B2NP in Cmm2, at p = 1 GPa | PBE+D3(BJ) | orientationally averaged effective hole mass (harmonic average): 0.442 m0
B-tantalum(V) oxide, at p = 2 GPa | vdW-DF-cx | conduction-band effective mass: 1.49 m0